H3PO4-assisted hydrolysis of the Si–N bond in the silicon oxynitride cluster model Si(OSiH3)(NH2)2-NHSiH3 in aqueous solution, 1 M etchant, 3 more waters treated explicitly, associative channel, distinct from the lowest-lying path found | ωB97M-V/C-PCM//B3LYP-D4 (remark: this method missed its lab check; ωB97M-V's Si-N barriers are far below those from measured etch rates) | ΔG‡ at 25 °C (maximum rise in G from the reactants or any prior minimum): 96.3 kJ mol⁻¹
Si–Si bond cleavage by HF in water at the (100)-like SiH(OH)-Si edge site of the H-terminated Si10 cage cluster, 3 extra explicit H2O, [etchant] = 1 M, associative pathway | LC-ωPBE-D3(BJ)/SMD//B3LYP-D4 (remark: this method missed its lab check) | ΔG‡ at 25 °C (maximum rise in G from the reactants or any prior minimum): 89.8 kJ mol⁻¹ | base-10 logarithm of the per-bond Eyring rate in s⁻¹ at 25 °C and an etchant concentration of 1 mol L⁻¹: -2.9
Ta-O bond breaking by HF(aq) plus H3O⁺(aq) in Ta2O5 modeled as a TaO(OH)2-OTaO(OH)2 cluster, 1 M preassembled etchant plus 3 more explicit water molecules, initial binding of the incoming ligand at the metal, not the lowest channel identified | ωB97M-V/C-PCM//B3LYP-D4 (remark: this method missed its lab check; the metal has fewer neighbors than in many solids, so may react far more easily than its film; the metal may hold too few waters; ωB97M-V's barriers on metals are below measured ones; forms with a further bridge, which can be much lower, were left out) | ΔG‡ at 25 °C (maximum rise in G from the reactants or any prior minimum): 96.5 kJ mol⁻¹
aqueous cleavage of the Sb-O bond of Sb(OH)2-OSb(OH)2 (a cluster model of the native oxide of a III-V compound of Sb) by HCl, associative mechanism, 3 additional explicit waters, preformed etchant complex at 1 mol/L | ωB97M-V/C-PCM//B3LYP-D4 (remark: this method missed its lab check) | effective activation Gibbs energy at 25 °C (maximum rise above the lowest preceding minimum, reactants and off-path minima included): 23.5 kJ mol⁻¹ | log10 of the reaction rate per bond in 1/s from the Eyring equation at 25 °C with the preassociated etchant complex at 1 M: 8.7